## an O vacancy in amorphous InGaZnO4, 168-atom sample no. 7
HSE06 + transition-state theory with r²SCAN prefactors results
remark: a learned potential made the glass; not checked against measurements; corrected for the glass's own relaxation
log10 D_eff [cm²/s] (T = 100 °C, EF = CBM, trapping at q = 0): -20.5
log10 D_eff [cm²/s] (T = 200 °C, EF = CBM, trapping at q = 0): -16.3
log10 D_eff [cm²/s] (T = 300 °C, EF = CBM, trapping at q = 0): -13.5
log10 D_eff [cm²/s] (T = 400 °C, EF = CBM, trapping at q = 0): -11.6

## SiH2OC(CH3)(CHC(CH3)(O)) adsorbed on Ni/Si-terminated NiSi(010) (axes b < a < c)
r²SCAN+rVV10//rev-vdW-DF2 results
remark: the same calculation in rev-vdW-DF2 missed its lab check; some starts fell apart, so it may be short-lived
formation energy referenced to gas-phase CH4, H2O, SiH4 and H2: 1.97 eV